First-principles data

compound; system; theory; remark; result
amorphous In-Ga-Zn oxide (In:Ga:Zn = 2:1:1); "O atom (bonded to 1 In and 3 Zn; 3.08 Å from the defect) at interstitial H (charge -1; as H on metal; nearest metals Ga at 1.8 Å, In at 2.1 Å, Zn at 2.6 Å, Zn at 2.7 Å and In at 3.0 Å)"; LAK on r²SCAN geometries; "such values missed their lab check; a learned potential made the glass; usually not the lowest form at this charge; the sign means little, as η is near 1"; ¹⁷O C_Q -3.17 MHz
a-InGaZnO (In:Ga:Zn = 1:3:6); "O atom (bonded to 1 In and 2 Zn; 3.56 Å from the defect) at interstitial H (charge -1; as a hydroxyl; nearest metals Zn at 2.4 Å, Zn at 2.7 Å, In at 2.7 Å, In at 2.7 Å and In at 2.8 Å)"; HSE06 on r²SCAN geometries; "such values missed their lab check; a learned potential made the glass; metals trap two of the electrons, and in HSE06 such forms are almost never as stable as charge +1; includes a lasting rearrangement of the glass"; ¹⁷O C_Q 5.19 MHz
a-In-Zn-O (cation ratio In:Zn = 5:1); "O atom (bonded to 3 In and 1 Zn; 3.17 Å from the defect) at an O vacancy holding one H (charge +1; as H on metal; the missing O was bonded to 3 In; nearest metals In at 2.1 Å, In at 2.3 Å, In at 2.5 Å, In at 3.1 Å and In at 3.2 Å)"; r2SCAN; "such values missed their lab check; a learned potential made the glass"; "¹⁷O C_Q 1.36 MHz; η (EFG) 0.34"
glassy InGaZnO4; "O atom (bonded to 2 Ga and 2 Zn; to 2 Ga and 1 Zn without the defect; 3.10 Å from the defect) at an O vacancy holding two H (charge +2; as one H on metal and a hydroxyl; the missing O was bonded to 1 In, 1 Ga and 1 Zn; nearest metals Zn at 1.9 Å, Ga at 2.0 Å, In at 2.5 Å, Ga at 2.7 Å and Ga at 3.1 Å)"; r2SCAN; "such values missed their lab check; a learned potential made the glass"; "¹⁷O C_Q 2.14 MHz; η (EFG) 0.56"
a-InGaZnO (In:Ga:Zn = 2:1:3); O atom (bonded to 2 In, 1 Ga and 1 Zn at 1.90 to 2.17 Å), melt-quench model no. 2, without defects; r²SCAN with semicore states; "such values missed their lab check; a learned potential made the glass"; ¹⁷O C_Q -1.44 MHz
amorphous In-Ga-Zn oxide (In:Ga:Zn = 3:1:2); O atom (bonded to 2 In, 1 Ga and 1 Zn at 1.84 to 2.60 Å), defect-free, quenched sample 4; r²SCAN with semicore states; "such values missed their lab check; a learned potential made the glass"; ¹⁷O C_Q 4.24 MHz
a-In-Zn-O (cation ratio In:Zn = 1:1); "O atom (bonded to 2 In and 2 Zn; 3.89 Å from the defect) at interstitial H (charge +1; as a hydroxyl; nearest metals Zn at 2.5 Å, Zn at 2.6 Å, Zn at 2.6 Å, Zn at 2.7 Å and Zn at 2.7 Å)"; HSE06 on r²SCAN geometries; "such values missed their lab check; a learned potential made the glass; the structure isn't a minimum in HSE06; includes a lasting rearrangement of the glass"; ¹⁷O C_Q 1.83 MHz
a-Ga-Zn-O (cation ratio Ga:Zn = 1:1); "O atom (bonded to 1 Ga and 3 Zn; 3.68 Å from the defect) at an O vacancy holding one H (charge -1; as H on metal; the missing O was bonded to 1 Ga and 3 Zn; nearest metals Ga at 1.5 Å, Zn at 1.7 Å, Zn at 1.8 Å, Zn at 2.0 Å and Ga at 3.3 Å)"; r2SCAN; "such values missed their lab check; a learned potential made the glass; metals trap two of the electrons, and in HSE06 such forms are almost never as stable as charge +1"; "¹⁷O C_Q 1.70 MHz; η (EFG) 0.84"
a-InGaZnO (In:Ga:Zn = 5:1:3); "O atom (neighbours Ga at 1.83 Å (which has 4 O), Zn at 1.95 Å (4 O), In at 2.04 Å (6 O); 2.49 Å from the defect) at interstitial H (charge -1; as H on metal; nearest metals Zn at 1.6 Å, Zn at 1.7 Å, Zn at 2.9 Å, In at 2.9 Å and Ga at 3.0 Å)"; LAK on r²SCAN geometries; "such values missed their lab check; a learned potential made the glass; usually not the lowest form at this charge"; "¹⁷O C_Q 5.37 MHz; η (EFG) 0.66"
a-InGaZnO (In:Ga:Zn = 1:3:2); O atom (bonded to 2 Ga and 1 Zn at 1.82 to 1.97 Å) (the higher in coupling of 2 such), melt-quench model no. 5, without defects; HSE06 on r²SCAN geometries; "such values missed their lab check; a learned potential made the glass"; ¹⁷O C_Q 6.17 MHz
a-In-Zn-O (cation ratio In:Zn = 1:3); O atom (bonded to 1 In and 3 Zn at 1.99 to 2.38 Å), melt-quench model no. 2, without defects; LAK on r²SCAN geometries; "such values missed their lab check; a learned potential made the glass"; ¹⁷O C_Q 1.59 MHz
a-InGaZnO (In:Ga:Zn = 3:1:1); "O atom (bonded to 3 In and 1 Zn; 3.93 Å from the defect) at interstitial H (charge -1; as H on metal; nearest metals Zn at 1.7 Å, In at 1.9 Å, Zn at 2.3 Å, In at 2.7 Å and In at 3.3 Å)"; r2SCAN; "such values missed their lab check; a learned potential made the glass; usually not the lowest form at this charge; includes a lasting rearrangement of the glass"; "¹⁷O C_Q 2.47 MHz; η (EFG) 0.45"
amorphous In-Ga oxide (In:Ga = 1:1); "O atom (neighbours Ga at 1.83 Å (which has 4 O), In at 2.05 Å (5 O), In at 2.19 Å (6 O); 2.9 Å from the defect) at an O vacancy (charge 0; the missing O was bonded to 3 In; nearest metals In at 1.7 Å, In at 1.9 Å, In at 2.6 Å, Ga at 3.4 Å and Ga at 3.5 Å)"; r2SCAN; "such values missed their lab check; a learned potential made the glass"; "¹⁷O C_Q 4.68 MHz; η (EFG) 0.54"
a-InGaZnO (In:Ga:Zn = 4:2:3); "O atom (bonded to 1 In and 2 Ga; 2.62 Å from the defect) at an O vacancy holding one H (charge -1; as H on metal; the missing O was bonded to 2 In and 2 Ga; nearest metals In at 1.5 Å, Zn at 1.7 Å, In at 2.3 Å, Ga at 2.8 Å and Ga at 3.7 Å)"; LAK on r²SCAN geometries; "such values missed their lab check; a learned potential made the glass; metals trap two of the electrons, and in HSE06 such forms are almost never as stable as charge +1; the sign means little, as η is near 1"; ¹⁷O C_Q -3.88 MHz
a-InGaZnO (In:Ga:Zn = 5:1:6); "O atom (bonded to 1 In and 3 Zn; 3.29 Å from the defect) at an O vacancy holding two H (charge +2; as one H on metal and a hydroxyl; the missing O was bonded to 1 In and 3 Zn; nearest metals Zn at 1.8 Å, In at 2.0 Å, Zn at 2.4 Å, Zn at 2.4 Å and In at 3.6 Å)"; r2SCAN; "such values missed their lab check; a learned potential made the glass; includes a lasting rearrangement of the glass"; "¹⁷O C_Q -1.82 MHz; η (EFG) 0.73"
a-In-Ga-O (cation ratio In:Ga = 2:1); O atom (bonded to 2 In and 1 Ga at 1.84 to 2.18 Å), melt-quench model no. 2, without defects; HSE06 on r²SCAN geometries; "such values missed their lab check; a learned potential made the glass"; ¹⁷O C_Q 5.99 MHz
a-Ga-Zn-O (cation ratio Ga:Zn = 2:1); "O atom (bonded to 2 Ga and 1 Zn; 2.84 Å from the defect) at an O vacancy (charge +2; the missing O was bonded to 3 Ga; nearest metals Ga at 2.2 Å, Ga at 2.2 Å, Ga at 2.8 Å, Ga at 3.3 Å and Zn at 3.4 Å)"; HSE06 on r²SCAN geometries; "such values missed their lab check; a learned potential made the glass; includes a lasting rearrangement of the glass"; ¹⁷O C_Q 5.81 MHz
amorphous In2O3; "O atom (bonded to 3 In; 3.89 Å from the defect) at interstitial H (charge -1; as a hydroxyl; nearest metals In at 2.6 Å, In at 2.7 Å, In at 2.7 Å, In at 2.8 Å and In at 2.9 Å)"; r2SCAN; "such values missed their lab check; a learned potential made the glass; it may ionize in a larger cell; metals trap two of the electrons, and in HSE06 such forms are almost never as stable as charge +1"; "¹⁷O C_Q 5.60 MHz; η (EFG) 0.61"
a-In-Ga-O (cation ratio In:Ga = 3:1); O atom (bonded to 3 In and 1 Ga at 1.87 to 2.32 Å), melt-quench model no. 4, without defects; r2SCAN; "such values missed their lab check; a learned potential made the glass"; "¹⁷O C_Q 2.14 MHz; η (EFG) 0.26"
a-InGaZnO (In:Ga:Zn = 2:3:1); "O atom (bonded to 1 In and 2 Ga; 2.92 Å from the defect) at an O vacancy (charge 0; the missing O was bonded to 1 In and 2 Ga; nearest metals Ga at 1.5 Å, Ga at 1.5 Å, In at 2.3 Å, Ga at 2.7 Å and Ga at 3.5 Å)"; r2SCAN; "such values missed their lab check; a learned potential made the glass"; "¹⁷O C_Q 5.57 MHz; η (EFG) 0.27"
a-InGaZnO (In:Ga:Zn = 1:2:1); "O atom (bonded to 1 In, 1 Ga and 1 Zn; to 1 In, 1 Ga and 2 Zn without the defect; 3.92 Å from the defect) at an O vacancy holding two H (charge 0; as two H on metals; the missing O was bonded to 1 In, 2 Ga and 1 Zn; nearest metals Ga at 1.8 Å, Ga at 2.1 Å, In at 2.1 Å, Zn at 2.6 Å and Zn at 3.6 Å)"; LAK on r²SCAN geometries; "such values missed their lab check; a learned potential made the glass"; ¹⁷O C_Q -4.29 MHz
a-InGaZnO (In:Ga:Zn = 1:1:2); O atom (bonded to 1 In, 1 Ga and 1 Zn at 1.88 to 2.15 Å), melt-quench model no. 3, without defects; HSE06 on r²SCAN geometries; "such values missed their lab check; a learned potential made the glass"; ¹⁷O C_Q 4.07 MHz
a-In-Zn-O (cation ratio In:Zn = 1:5); "O atom (bonded to 4 Zn; 3.31 Å from the defect) at interstitial H (charge +1; as a hydroxyl; nearest metals Zn at 2.4 Å, Zn at 2.5 Å, Zn at 2.6 Å, Zn at 2.6 Å and Zn at 2.7 Å)"; r2SCAN; "such values missed their lab check; a learned potential made the glass; includes a lasting rearrangement of the glass"; "¹⁷O C_Q -2.23 MHz; η (EFG) 0.68"
amorphous In-Ga-Zn oxide (In:Ga:Zn = 2:1:2); "O atom (bonded to 3 In and 1 Ga; 2.99 Å from the defect) at an O vacancy holding one H (charge -1; as H on metal; the missing O was bonded to 1 In, 1 Ga and 1 Zn; nearest metals Ga at 1.9 Å, Zn at 1.9 Å, In at 2.2 Å, In at 3.5 Å and Ga at 3.5 Å)"; HSE06 on r²SCAN geometries; "such values missed their lab check; a learned potential made the glass; it may ionize in a larger cell; metals trap two of the electrons, and in HSE06 such forms are almost never as stable as charge +1"; ¹⁷O C_Q 3.14 MHz
a-InGaZnO (In:Ga:Zn = 3:2:1); "O atom (bonded to 1 In, 1 Ga and 1 Zn; 3.27 Å from the defect) at interstitial H (charge -1; as a hydroxyl; nearest metals Zn at 2.5 Å, Ga at 2.5 Å, In at 2.7 Å, In at 2.8 Å and Ga at 3.0 Å)"; LAK on r²SCAN geometries; "such values missed their lab check; a learned potential made the glass; metals trap two of the electrons, and in HSE06 such forms are almost never as stable as charge +1"; ¹⁷O C_Q 4.21 MHz
a-In-Zn-O (cation ratio In:Zn = 1:2); "O atom (bonded to 1 In and 3 Zn; 2.73 Å from the defect) at interstitial H (charge +1; as a hydroxyl; nearest metals Zn at 2.3 Å, Zn at 2.4 Å, In at 2.4 Å, Zn at 2.4 Å and In at 2.8 Å)"; r2SCAN; "such values missed their lab check; a learned potential made the glass"; "¹⁷O C_Q 2.23 MHz; η (EFG) 0.86"
a-In-Zn-O (cation ratio In:Zn = 2:1); "O atom (bonded to 3 In and 1 Zn; 3.34 Å from the defect) at interstitial H (charge +1; as a hydroxyl; nearest metals Zn at 2.4 Å, In at 2.7 Å, In at 2.7 Å, Zn at 2.8 Å and In at 2.9 Å)"; r2SCAN; "such values missed their lab check; a learned potential made the glass; includes a lasting rearrangement of the glass"; "¹⁷O C_Q 3.70 MHz; η (EFG) 0.42"